Computed values

With DFT-r2SCAN, we obtain for GaFe7 (I4/mmm, tetragonal) a width of the hyperbolic range of photon energy of 0.00 eV, a chroma C* of 1, a lightness L* of 77, a redness a* of 0.00, a yellowness b* of 1 and a least plasma energy over polarisations of 4.52 eV.